Simulation summary

Q: What does LAK on r²SCAN geometries give for a Zn atom (bonded to 5 O; 3.77 Å from the defect) at an O vacancy (charge +2; the missing O was bonded to 2 In and 2 Zn; nearest metals In at 2.2 Å, Zn at 2.3 Å, Zn at 2.4 Å, In at 2.5 Å and In at 3.4 Å) in amorphous In-Ga-Zn oxide (In:Ga:Zn = 4:2:3) (remark: such values missed their lab check; a learned potential made the glass; the sign means little, as η is near 1)?
A: The ⁶⁷Zn quadrupolar coupling constant C_Q is -13.1 MHz.

Q: What does DD-PBE0 on HSE06 geometries give for a Pt–Al defect pair (PtSi–AlSi) in silicon (Si) (charge 0, spin 1/2, about C1 symmetry, nucleus: Al with 3 Si at 2.43 to 2.45 Å and 1 Pt at 2.44 Å, part of the defect, 3.86 Å from the atom with the most spin) (remark: the isotropic part lacks core polarization)?
A: The ²⁷Al Fermi contact coupling A_iso is -11.8 MHz and the b(²⁷Al) = (A∥ − A_iso)/2 is -0.89 MHz.

Task: estimate the transition-state theory on optB88-vdW//r²SCAN+rVV10 (no better than guessing on published processes) result for the initial uptake of methylsilane with no inhibitor on Ge(100)-(2×1), with one H on each dimer atom versus amorphous SiO2 with 4.1 OH per nm² (precursor at 10 Pa) (remark: r2SCAN+rVV10 missed its lab check on sticking probabilities; first steps on ideal surfaces, not a film's selectivity; one patch of a glass that a learned potential made; the slab has a lower form; this approach missed its lab check on selectivity).
Answer: log₁₀[r_uptake(H-terminated Ge)/r_uptake(SiO2)] at 400 °C -2.1, log₁₀[r_uptake(H-terminated Ge)/r_uptake(SiO2)] at 500 °C -1.7 and log₁₀[r_uptake(H-terminated Ge)/r_uptake(SiO2)] at 600 °C -1.4

Q: What does scalar-relativistic r²SCAN give for an isolated neutral Zn–Hg atom pair (lowest electronic state found, unrestricted calculation)?
A: The number of unpaired electrons (nα − nβ) at r = 0.35 Å is 2, the number of unpaired electrons (nα − nβ) at r = 0.4 Å is 2, the number of unpaired electrons (nα − nβ) at r = 0.45 Å is 2, the number of unpaired electrons (nα − nβ) at r = 0.5 Å is 2, the number of unpaired electrons (nα − nβ) at r = 0.6 Å is 2 and the number of unpaired electrons (nα − nβ) at r = 0.7 Å is 2.

Task: estimate the r²SCAN+rVV10 result for Ca and Si co-doped wurtzite GaN (8.33% and 8.33% of cation sites, respectively) (zero external stress, random alloy modelled by one Ga40Ca4Si4N48 SQS) (remark: this method missed its lab check).
Answer: basal-plane high-frequency permittivity ε∞,11, 3 ∥ c 5.38 and out-of-plane optical dielectric constant (parallel to c) 5.53

Q: What does r²SCAN+rVV10 give for the reaction PhSH → S* + C6H5* + H* (in which further bonds part too; PhSH = benzenethiol) on clean (0001) surface of ruthenium (A = 1.01 nm² per cell) (remark: this method missed its lab check on barriers)?
A: The Ea from the adsorbed state is 0.62 eV and the ΔETS (vs. separated reactants) is -3.03 eV.

Q: What does r²SCAN on r²SCAN+rVV10 geometries give for a surface N atom (bonded to 2 H and N; accepting 2 H bonds from N; 1.1 Å above the adsorbate-free surface's top heavy atom) beside reacted XeF2 (split into Xe (with no bond to the surface), F (with no bond to the surface) and F (on Al)) on AlN(0001) with its top Al layer fully capped by NH2 and NH3 in a 3:1 ratio (1.00 nm⁻² coverage) (remark: the slab has an unscreened polarization field; other products may be lower)?
A: The net Bader charge of the nitrogen atom in the ground state is -0.81 e and the QTAIM charge of N in the presence of the core hole, including the hole's charge is -0.96 e.

Q: What does RPBE at r²SCAN's lattice give for an O–Sn defect pair (O_i–Sn_Si) in quartz (silicon dioxide) in P3_221 (C1-symmetric defect with net charge 0)?
A: The O–O bond length at the defect is 1.528 Å.

Q: What does LAK on r²SCAN geometries give for an O atom (neighbours Ga at 1.85 Å (which has 4 O), Ga at 1.87 Å (3 O), In at 2.19 Å (5 O); 2.65 Å from the defect) at an O vacancy (charge +1; the missing O was bonded to 3 In and 1 Ga; nearest metals Ga at 1.8 Å, In at 2.4 Å, In at 2.5 Å, In at 2.6 Å and Zn at 3.0 Å) in amorphous 1:3:2 indium-gallium-zinc oxide (remark: not checked against measurements; a learned potential made the glass; this form is never the stable one in HSE06)?
A: The ¹⁷O a_iso is -63.9 MHz, the principal ¹⁷O hyperfine coupling constant of smallest magnitude is -55.3 MHz, the ¹⁷O hyperfine principal value (intermediate in magnitude) is -55.4 MHz and the principal ¹⁷O HFCC (largest in magnitude) is -81.1 MHz.

Task: estimate the transition-state theory with Eckart tunneling on r²SCAN-D4//ωB97X-D3(BJ) result for the gas-phase abstraction reaction of InCl3 with SiH3 to give InCl2 and SiH3Cl (remark: overstated, as the saddle lies below the reactants).
Answer: common logarithm of the high-pressure limiting rate coefficient in cm³ molecule⁻¹ s⁻¹ at 100 °C -9.4, common logarithm of the high-pressure limiting rate coefficient in cm³ molecule⁻¹ s⁻¹ at 200 °C -9.6, common logarithm of the high-pressure limiting rate coefficient in cm³ molecule⁻¹ s⁻¹ at 300 °C -10.1 and common logarithm of the high-pressure limiting rate coefficient in cm³ molecule⁻¹ s⁻¹ at 400 °C -10.4

Task: estimate the DD-r²SCAN result for a H–Sc defect pair (H_i–Sc_Ga) in gallium(III) nitride (GaN) (total magnetic moment 1 μB for q = 0 and 0 μB for q = -1) (remark: one charge is never the lowest (negative U); the pair isn't bound at some charges; such values missed their lab check).
Answer: FWHM at 0 K of the luminescence from electron capture by a centre of charge 0 0.58 eV and free-to-bound emission linewidth at 0 K (hole capture in charge state -1) 0.42 eV

Q: What does RPBE//r²SCAN+rVV10 give for the reaction BuSH → SBu* + H* (by S-H scission; BuSH = butanethiol) on disordered RuO2/Ru(0001) with 3.8 OH nm⁻², a stand-in for ruthenium's native oxide (A = 1.57 nm² per cell) (remark: r2SCAN+rVV10 missed its lab check on barriers; its electronic state is in doubt; one patch of a glass that a learned potential made)?
A: The Ea from the adsorbed state is 0.25 eV and the ΔETS (vs. separated reactants) is 0.30 eV.

Q: What does r²SCAN give for Σ3 [1-10] asymmetric tilt grain boundary with (11 11 -7)/(-1 -1 17) boundary planes in fcc Al (remark: not checked against measurements; a lower structure may exist)?
A: The ideal work of separation is 1.68 J/m2.

Task: estimate the PBEsol on r²SCAN geometries result for silicon interstitial in amorphous Ti38B25N37 (starting positions at the largest voids, after relaxation, mean over sites) (remark: the same calculation in r2SCAN missed its lab check; a learned potential made the glass; some hops don't start from their lowest state; single hops understate the barrier to diffusion).
Answer: lowest barrier for a single hop 1.56 eV and solution energy at the easiest hop's saddle against bulk Si 2.03 eV

Q: What does HSE give for a Ge dangling bond (backed by two Ge and one O) with P in place of the Ge near the interface of HfO2 on Ge(001) (0.3 Å into the germanium from its lower (001) interface with HfO2 (interface 2)) (remark: one site in one model)?
A: The total spin magnetic moment (q = -1) is 1 Bohr magnetons, the nearest-neighbor distance of the P atom, to Ge, charge state -1 is 2.337 Å, the IAO charge on the phosphorus atom (q = -1) is 0.03 e and the maximum Hirshfeld spin moment on a single atom (P), charge state -1 is 0.70 Bohr magnetons.

Q: What does ωB97M(2)//PBE0-D3(BJ) give for the gas-phase reaction SiCl3(NEtMe) → SiCl3(NHMe) + C2H4 (remark: not checked against measurements)?
A: The reaction enthalpy change, ΔH_rxn (298 K) is 79.6 kJ mol⁻¹.

Q: What does ωB97X-D3(BJ) give for gaseous BCl2(OtBu)⁺ (doublet, cation of: (tert-butoxy)dichloroborane)?
A: The center–ligand internuclear distance R(B–Cl) is 1.710 Å, the B–O distance is 1.424 Å, the Cl-B-Cl bond angle is 126 °, the θ_min(Cl–B–O) is 116 ° and the maximum Cl-B-O angle is 118 °.

Q: What does ωB97M-V//ωB97X-D3(BJ) give for the gas-phase abstraction Ru(dmbd)(CO)3 + CH3 → Ru(CH3C(CH2)C(CH2)CH2)(CO)3 + CH4 (dmbd: 2,3-dimethylbutadiene) (remark: this method missed its lab check on transition metals' reaction enthalpies)?
A: The enthalpy change from reactants to products at 298 K is -48.2 kJ mol⁻¹, the Gibbs free energy change for the reaction at 100 °C and 1 bar is -47.3 kJ mol⁻¹, the Gibbs free energy change for the reaction at 200 °C and 1 bar is -47.0 kJ mol⁻¹, the Gibbs free energy change for the reaction at 300 °C and 1 bar is -46.7 kJ mol⁻¹ and the Gibbs free energy change for the reaction at 400 °C and 1 bar is -46.3 kJ mol⁻¹.

Q: What does r²SCAN give for an O atom (bonded to 1 In, 1 Ga and 1 Zn; to 1 In, 1 Ga and 2 Zn without the defect; 3.19 Å from the defect) at an O vacancy holding one H (charge -1; as H on metal; the missing O was bonded to 1 Ga and 2 Zn; nearest metals Ga at 1.7 Å, Zn at 1.9 Å, Zn at 2.1 Å, Ga at 3.2 Å and Ga at 3.6 Å) in InGaZnO4 with an amorphous structure (remark: not checked against measurements; a learned potential made the glass; it may ionize in a larger cell; metals trap two of the electrons, and in HSE06 such forms are almost never as stable as charge +1; without the cell's charged background, about 0.2 eV higher per unit of positive charge; with the core hole its sign may differ)?
A: The O 1s BE shift (initial state only) vs. mean O BE of the defect-free film is -0.44 eV and the ΔEB(O 1s, initial state) with respect to the same site in the defect-free cell is -0.22 eV.

Task: estimate the HISS result for interstitial H near the Si0.75Ge0.25/Si(001) heterointerface, Si0.75Ge0.25 coherent with the Si substrate (1.3 Å into the Si from interface 1, bonded to 2 Si at charge +1, bonded to 1 Si at charge -1, Fermi level at the VBM of Si0.75Ge0.25, against H2 molecules) (remark: one site in one model; not checked against measurements).
Answer: formation energy, charge state +1 0.95 eV, formation energy, charge state 0 1.85 eV and formation energy, charge state -1 2.50 eV

Task: estimate the r²SCAN ΔSCF on r²SCAN+rVV10 geometries result for a surface Ti atom (bonded to 5 N, and to F of the adsorbate; 0.1 Å below the adsorbate-free surface's top heavy atom; one of 2 alike) beside intact adsorbed hexafluorobutadiene on bare TiN(100) (coverage 0.86 per nm²) (remark: its lab check passed, but had no case like this; partly dissociated, with a bond stretched by over 18%; its calibration, in a metal, may not carry over; at best metastable, as a reacted form is lower).
Answer: Ti 2p3/2 binding energy (referenced to the Fermi level, calibrated to one measured line) 455.04 eV

Q: What does rev-vdW-DF2 give for MeOH adsorbed on bare CoSi2(111), ending in a Si-Co-Si trilayer (coverage 0.91 per nm², intact)?
A: The minimum O-Si distance between adsorbate O and surface Si is 1.97 Å.

Task: estimate the r²SCAN+rVV10//rev-vdW-DF2 result for Mo((CH3)3CN)2(N(CH3)2)2(NH) adsorbed on Mo/N-terminated β-Mo2N(001) (remark: the same calculation in rev-vdW-DF2 missed its lab check).
Answer: formation energy relative to Mo(s), CH4(g), NH3(g) and H2(g) 6.33 eV

Task: estimate the RPBE ΔSCF on r²SCAN+rVV10 geometries result for a surface Mo atom (bonded to O and 10 Mo, and to Cl of the adsorbate; 1.1 Å below the adsorbate-free surface's top heavy atom; one of 4 alike) beside reacted Si2Cl6 (split into Cl4Si2 (on O) and 2 × Cl (on Mo)) on Mo(110), with half a layer of O in threefold hollows (2×1) (coverage 0.89 per nm²) (remark: its lab check passed, but had no case like this; other products may be lower).
Answer: Mo 3d5/2 binding energy (referenced to the Fermi level, calibrated to one measured line) 228.07 eV and molybdenum 3d5/2 core-electron binding energy shift (ΔCEBE) from the same level in the substrate 0.17 eV

Q: What does transition-state theory with Eckart tunneling on PBE0-D3(BJ)//ωB97X-D3(BJ) give for the vapor-phase ligand metathesis of Ga(CH3)3 with SiH2Cl2 giving GaH(CH3)2 and SiHCl2CH3 (remark: not checked against measurements)?
A: The common logarithm of the high-pressure limiting rate coefficient in cm³ molecule⁻¹ s⁻¹ at 100 °C is -25.7, the common logarithm of the high-pressure limiting rate coefficient in cm³ molecule⁻¹ s⁻¹ at 200 °C is -23.5, the common logarithm of the high-pressure limiting rate coefficient in cm³ molecule⁻¹ s⁻¹ at 300 °C is -22.0 and the common logarithm of the high-pressure limiting rate coefficient in cm³ molecule⁻¹ s⁻¹ at 400 °C is -20.9.

Task: estimate the HSE06-D3(BJ)//r²SCAN+rVV10 result for the etch step (*Ge)3GeCl + Cl(g) → (*Ge)2GeCl2 + *Ge• (Cl• breaking the Ge-Ge back bond) on Ge(111) with one Cl bonded to every outermost Ge atom (surface area of 1.25 nm² per cell) (remark: this method missed its lab check on barriers; a barrierless path may exist; a lower path may exist; its electronic state is in doubt; semilocal DFT tends to lower or remove radicals' barriers; the saddle may be that of another motion).
Answer: activation energy barrier, intermediate as reference 1.01 eV, barrier for the reverse step, starting from an intermediate 0.69 eV and effective activation energy Ea,eff (largest uphill climb from any state to a later one) 1.01 eV

Q: What does r²SCAN give for a Zn atom (bonded to 3 O; to 4 O without the defect; 1.65 Å from the defect) at an O vacancy (charge 0; the missing O was bonded to 1 Ga and 2 Zn; nearest metals Ga at 1.5 Å, Zn at 1.6 Å, Zn at 1.7 Å, Zn at 3.2 Å and Ga at 3.3 Å) in amorphous 1:1:2 indium-gallium-zinc oxide (remark: such values missed their lab check; a learned potential made the glass)?
A: The ⁶⁷Zn quadrupolar coupling constant C_Q is 16.9 MHz and the EFG asymmetry parameter η is 0.28.

Q: What does LAK on r²SCAN geometries give for an O atom (bonded to 4 In; 3.95 Å from the defect) at interstitial H (charge +1; as a hydroxyl; nearest metals Zn at 2.4 Å, In at 2.6 Å, Ga at 2.7 Å, In at 3.1 Å and In at 3.1 Å) in amorphous 3:1:1 indium-gallium-zinc oxide (remark: such values missed their lab check; a learned potential made the glass)?
A: The oxygen-17 quadrupolar coupling C_Q is -1.71 MHz.

Task: estimate the rev-vdW-DF2//r²SCAN+rVV10 result for the removal of one surface atom as H2O(g) on pristine monoclinic HfO2(-111) slab after adding 5.3 HF per nm² as adsorbate (surface area of 1.31 nm² per cell) (remark: not checked against measurements; a rebuilt layer, which a real surface needn't reach; an upper bound).
Answer: lowest removal energy found among the sites, with any ligands supplied by the surface 1.25 eV

Q: What does PBEsol on rescaled r²SCAN geometries give for an unsupported nanowire of diameter 0.62 nm with its axis along [100], made of niobium arsenide (NbAs) in I4_1md (6 atoms per unit cell, composition Nb3As3)?
A: The DOS at EF is 0.726 states/(eV atom).

Q: What does r²SCAN+rVV10 give for wurtzite Al0.75Sc0.25N with 12.5% Gd on the cation sublattice (zero external stress, random alloy modelled by one Al30Sc12Gd6N48 SQS) (remark: this method missed its lab check)?
A: The thickness-extensional coupling factor squared, k_t² is 18.5 %.

Task: estimate the ωB97M-V/C-PCM//B3LYP-D4 result for the aqueous cleavage of the Si-N bond of Si(NH2)F2-NHSiH3 (a cluster model of silicon nitride) by water (helped by H3PO4) (3 further explicit waters, etchant at 1 mol/L, associative path) (remark: this method missed its lab check).
Answer: G(Int7, adduct) − G(separated reactants) at 25 °C -46.0 kJ mol⁻¹, Gibbs energy of the eighth transition state relative to the separated reactants (Si-N breaks, 25 °C) -7.6 kJ/mol and Gibbs free energy change from the separated reactants to the product complex at 25 °C -49.8 kJ mol⁻¹